First-principles data

- a vacancy of O at the 180° domain wall on (010) in polar orthorhombic (Pca21) ZrO2, with the tetragonal pattern reversed and the polar layers in register, which is locally Pbca, charge +2, defect at (0.25, 0.25, 0.25) of the non-polar parent's cell, 4-fold O site, one defect per 54 Å² of wall, wall moving with oxygen crossing the cation plane: r²SCAN+rVV10 (remark: not checked against measurements) pristine-wall migration barrier for the same area of wall 0.656 eV
- La in place of Hf at the 180° domain wall on (010) in polar orthorhombic (Pca21) Hf0.5Zr0.5O2, with the tetragonal pattern kept and the polar layers in register, cations ordered in planes that alternate along c, at +1% biaxial strain across the polar axis, charge -1, defect at (0, 0, 0) of the non-polar parent's cell, one defect per 53 Å² of wall, wall moving with oxygen staying in its cation tetrahedron: HSE06 on r²SCAN+rVV10 geometries (remark: not checked against measurements) pristine-wall migration barrier for the same area of wall 0.206 eV
- Al in place of Zn at the 180° domain wall on (10-10) in wurtzite ZnO, the zigzag inversion boundary IDB*, charge +1, one defect per 101 Å² of wall, wall moving held flat: r²SCAN+rVV10 (remark: not checked against measurements) pristine-wall migration barrier for the same area of wall 1.500 eV
- lanthanum substituted on the hafnium site at the 180° domain wall on (100) in ferroelectric Pca2_1 HfO2, with the tetragonal pattern reversed and the polar layers in register, charge -1, defect at (0, 0, 0) of the non-polar parent's cell, one defect per 51 Å² of wall, wall moving with oxygen crossing the cation plane: r²SCAN+rVV10 (remark: not checked against measurements) pristine-wall migration barrier for the same area of wall 0.097 eV
- H⁺ bonded to N at the 180° (11-20) domain wall in wurtzite AlN, armchair-type IDB, defect with net charge +1e, defect coverage of one per 107 Å², planar wall displacement: PBEsol on r²SCAN+rVV10 geometries (remark: not checked against measurements) pristine-wall migration barrier for the same area of wall 1.873 eV
- a vacancy of O at the 180° domain wall on (100) in polar orthorhombic (Pca21) Hf0.5Zr0.5O2, with the tetragonal pattern reversed and the polar layers in register, cations ordered in planes that alternate along c, charge +2, defect at (0.25, 0.25, 0.25) of the non-polar parent's cell, 4-fold O site, one defect per 51 Å² of wall, wall moving with oxygen crossing the cation plane: r²SCAN on r²SCAN+rVV10 geometries (remark: not checked against measurements) pristine-wall migration barrier for the same area of wall 0.105 eV
- wurtzite ZnO with Ga replacing Zn at the 180° domain wall on (21-30), IDB* inversion domain boundary, kinks every 2½ unit cells, wall step by motion of these kinks, defect charge +1, 1 defect per 89 Å² of wall: HSE06 on r²SCAN+rVV10 geometries (remark: not checked against measurements) pristine-wall migration barrier for the same area of wall 0.486 eV
- N-site vacancy defect within a 180° ferroelectric domain wall lying in the (21-30) plane of wurtzite AlN, IDB* inversion boundary, one kink per 2½ unit cells, kink-migration step, biaxial strain of -2% ⊥ P, defect charge q = +1, one defect per 81 Å² of boundary: LDA on r²SCAN+rVV10 geometries (remark: not checked against measurements) pristine-wall migration barrier for the same area of wall 1.209 eV
- Al-on-Hf substitutional defect at a head-to-tail 90° domain wall parallel to (011) in polar o-phase (Pca21) Hf0.5Zr0.5O2, a twin that exchanges b and c, by the operation (a,c,b), cations ordered in planes that alternate along a, charge -1, defect at (0, 0, 0) of the non-polar parent's cell, one defect per 75 Å² of wall, wall moving with oxygen staying in its cation tetrahedron: LDA on r²SCAN+rVV10 geometries (remark: not checked against measurements) pristine-wall migration barrier for the same area of wall 0.088 eV
- paired Al_Zr and V_O at the 180° DW on (100) in o-ZrO2 (Pca2_1), with the tetragonal pattern reversed and the polar layers in register, charge +1, defect at (0, 0, 0) and (-0.25, -0.25, 0.25) of the non-polar parent's cell, 3-fold O site, one defect per 51 Å² of wall, wall moving with oxygen crossing the cation plane: r²SCAN+rVV10 (remark: not checked against measurements) pristine-wall migration barrier for the same area of wall 0.077 eV
- Hi⁺ bonded to O at the 180° domain boundary on the (010) plane in polar Pca2₁ ZrO2, DW type: tetragonal pattern conserved with no polar-layer offset, charge: +1, defect position in nonpolar parent cell: (0.25, 0.75, 0.25), site: 3-fold O, DW area per defect: 54 Å², DW motion: O stays in its cation tetrahedron: r²SCAN+rVV10 (remark: not checked against measurements) pristine-wall migration barrier for the same area of wall 0.096 eV
- Nb_Ti at the 180° domain wall parallel to (100) in the tetragonal phase of PbTiO3, biaxially clamped to SrTiO3 along a and b, defect charge state +1, located at (0.5, 0.5, 0.5) of the paraelectric parent cell, periodic wall area 65 Å² per defect, wall moved without bending: r²SCAN on r²SCAN+rVV10 geometries (remark: not checked against measurements) pristine-wall migration barrier for the same area of wall 0.331 eV